Simulation summary

gaseous NClBr2⁻ (doublet, anion of: dibromochloroamine) was studied in ωB97X-D3(BJ), where its harmonic wavenumber of normal mode 1 of 6 in order of increasing frequency equals 68 1/cm, its harmonic wavenumber of normal mode 2 of 6 in order of increasing frequency equals 92 1/cm, its harmonic wavenumber of normal mode 3 of 6 in order of increasing frequency equals 192 1/cm, its harmonic wavenumber of normal mode 4 of 6 in order of increasing frequency equals 256 1/cm, its harmonic wavenumber of normal mode 5 of 6 in order of increasing frequency equals 582 1/cm and its harmonic wavenumber of normal mode 6 of 6 in order of increasing frequency equals 690 1/cm.
Within r2SCAN+rVV10, a gain peak (mostly the antisymmetric C-H stretch of CH3 bonded to C) in the infrared difference spectrum (after less before, reacting groups only, field normal to the surface, 20 cm-1 line width) of the step O-H* + Ru(EtCp)(dmpd) → O-Ru(EtCp)* + Hdmpd (dmpd = 2,4-dimethylpentadienyl) on hydroxylated (101) face of α-cristobalite SiO2 with 4.9 OH nm⁻² present as single silanols (slab model with a cell area of 1.6 nm²) (remark: such values missed their lab check in r2SCAN+rVV10; the product may have lower forms) is found to have a harmonic normal-mode frequency of 3104 1/cm.
Within r2SCAN+rVV10, the band of the O-H stretch of OH bonded to two Hf (one mode per cell) at the reacting site before the step O-HfCl3* + H2O → O-HfCl2(OH)* + HCl (earlier: HfCl4 binds at O-H and loses Cl as HCl) on (-111) facet of monoclinic HfO2 hydroxylated to 2.3 terminal and 2.3 bridging OH sites per nm² (slab model with a cell area of 1.3 nm²) (remark: such values missed their lab check in r2SCAN+rVV10) is found to have a harmonic normal-mode frequency of 3787 1/cm, a 0→1 transition wavenumber (Morse oscillator estimate) of 3598 1/cm and a harmonic frequency with H replaced by D of 2756 1/cm.
The band of the wag of NH2 bonded to Si (mixed with the Si-N stretch of NH2 bonded to Si; the higher in wavenumber of 2 such; one mode per cell) at the reacting site after the step N-H* + MoO2Cl2 → N-MoO2Cl* + HCl on Si(100)-(2×1), with one NH2 and one H on each dimer, and every NH2 on the same side of the row (1.2 nm² cell) was studied in r2SCAN+rVV10 (remark: the product may have lower forms), where its harmonic normal-mode frequency equals 623 1/cm and its harmonic frequency with H replaced by D equals 496 1/cm.
gaseous N2H⁻ (singlet, in loosely held pieces, anion of: diazenyl radical) was studied in ωB97X-D3(BJ), where its harmonic wavenumber of normal mode 1 of 3 in order of increasing frequency equals 92 1/cm, its harmonic wavenumber of normal mode 2 of 3 in order of increasing frequency equals 96 1/cm and its harmonic wavenumber of normal mode 3 of 3 in order of increasing frequency equals 2496 1/cm.
The band of the N-C stretch of CH2 bonded to C and N (mixed with the N-C stretch of CH3 bonded to N; rock of CH3 bonded to C; 2 modes per cell) at the reacting site after the step N-H* + Hf(NEtMe)4 → N-Hf(NEtMe)3* + HNEtMe on β-Si3N4(0001) with NH2 and NH coverages of 6.0 and 6.0 nm⁻² (slab model with a cell area of 1.5 nm²) was studied in rev-vdW-DF2 (remark: such values missed their lab check in r2SCAN+rVV10; the product may have lower forms), where its ω_harm (intensity-weighted mean) equals 1128 1/cm.
Within RPBE at r2SCAN's lattice, a boron–zinc defect pair (BGa–ZnGa) in alpha-GaN (charge -1, C1 symmetry, local vibrational mode: the highest of 8) is found to have a mode frequency (harmonic) of 800 1/cm.
A phosphorus–hydrogen defect pair (P_C–H_i) in 4H-SiC (4H polytype, charge 0, Cs symmetry, local vibrational mode: the highest of 3, mainly a stretch of Si-H) was studied in HSE06 at r2SCAN's lattice, where its mode frequency (harmonic) equals 2020 1/cm.
Within ωB97X-D3(BJ), gaseous TiClI⁻ (quartet, anion of: chloroiodotitanium) (remark: a ground state's spin is unsure) is found to have a harmonic wavenumber of normal mode 1 of 4 in order of increasing frequency of 33 1/cm, a harmonic wavenumber of normal mode 2 of 4 in order of increasing frequency of 33 1/cm, a harmonic wavenumber of normal mode 3 of 4 in order of increasing frequency of 170 1/cm and a harmonic wavenumber of normal mode 4 of 4 in order of increasing frequency of 346 1/cm.
The band of the O-H stretch of hydrogen-bonded OH bonded to two Al (2 modes per cell) at the reacting site before the step O-H* + MoOCl4 → O-MoOCl3* + HCl on hydroxylated α-Al2O3(0001) slab bearing 15.3 bridging OH per square nanometer of surface (slab model with a cell area of 1.4 nm²) was studied in r2SCAN+rVV10 (remark: such values missed their lab check in r2SCAN+rVV10), where its ω_harm (intensity-weighted mean) equals 3583 1/cm and its harmonic frequency with H replaced by D equals 2608 1/cm.
gaseous SnBrI⁻ (doublet, anion of: bromoiodotin) was studied in ωB97X-D3(BJ), where its harmonic wavenumber of normal mode 1 of 3 in order of increasing frequency equals 59 1/cm, its harmonic wavenumber of normal mode 2 of 3 in order of increasing frequency equals 170 1/cm and its harmonic wavenumber of normal mode 3 of 3 in order of increasing frequency equals 204 1/cm.
A gain peak (mostly the bend of OH bonded to Ge) in the infrared difference spectrum (after less before, reacting groups only, field normal to the surface, 20 cm-1 line width) of the step O-H* + Hf(NEtMe)4 → O-Hf(NEtMe)3* + HNEtMe on Ge(100)-(2×1) with 0.5 ML OH and 0.5 ML H (one of each on every dimer, OH all on one side of the row) (slab model with a cell area of 1.3 nm²) was studied in r2SCAN+rVV10 (remark: the product may have lower forms), where its harmonic normal-mode frequency equals 1086 1/cm.
Within DFT-r2SCAN, a chlorine–nitrogen defect pair (ClS–NS) in tungstenite (WS2) [P6_3/mmc] (2H polytype, at the measured lattice, charge 0, C3v symmetry, local vibrational mode: the 2nd highest of 3) is found to have a mode frequency (harmonic) of 581 1/cm, a harmonic wavenumber after ¹⁴N → ¹⁵N isotopic substitution at the defect N atom of 563 1/cm and a harmonic wavenumber (³⁷Cl in place of ³⁵Cl at a nearby Cl) of 580 cm-1.
Interstitial H next to interstitial H in rutile TiO2 [P42/mnm] (charge +2, C1 symmetry, local vibrational mode: the 3rd highest of 4, a bend or wag of H across its bond to O) was studied in PBEsol at r2SCAN's lattice (remark: the perfect host has unstable modes in r2SCAN), where its mode frequency (harmonic) equals 1032 1/cm.
gaseous MgF2 (name: magnesium difluoride) was studied in ωB97X-D3(BJ), where its harmonic wavenumber of normal mode 1 of 4 in order of increasing frequency equals 165 1/cm, its harmonic wavenumber of normal mode 2 of 4 in order of increasing frequency equals 167 1/cm, its harmonic wavenumber of normal mode 3 of 4 in order of increasing frequency equals 562 1/cm and its harmonic wavenumber of normal mode 4 of 4 in order of increasing frequency equals 876 1/cm.
Within HSE06 at r2SCAN's lattice, a hydrogen–hydrogen defect pair (H_i–H_i) in Si2N2O [Cmc2_1] (charge 0, Cs symmetry, local vibrational mode: the only one, mainly a stretch of H-H) is found to have a mode frequency (harmonic) of 4494 1/cm.